{"formula": "double perovskite Ba₂InO₆Ta", "xc": "DFT (r2SCAN)", "volume per atom [Å^3/atom]": 14}
{"formula": "half-Heusler CoNbSn", "xc": "DFT (r2SCAN)", "density ρ [g/cm3]": 8.62, "formation energy ΔE_cp relative to the most competing phases [meV per atom]": -157, "cohesive energy (E_coh) [eV/atom]": 5.11, "observed": "density = 8.54 g/cm³ (MgAgAs type, X-ray density)"}
{"formula": "MgN₆Ti₅", "sg": "No. 12", "xc": "DFT (r2SCAN)", "spectral width of the hyperbolic region [eV]": 0.00, "chroma √(a*² + b*²)": 44, "L*": 65, "a* (CIE 1976 L*a*b*)": 29, "b* component in CIE L*a*b* color space": 33, "minimum plasma frequency over polarization directions [eV]": 4.19}
{"formula": "In₂O₄W", "sg": "No. 164", "xc": "r2SCAN with independent particles and HSE06's gap", "Abbe number": 11.4, "difference in optical absorption threshold between polarizations [eV]": 0.05, "ion-clamped dielectric constant within the independent-particle approximation (IPA)": 4.70, "photovoltaic efficiency limit for an absorber thickness of 500 nm [%]": 0.9, "α at λ = 589 nm [per μm]": 0.00}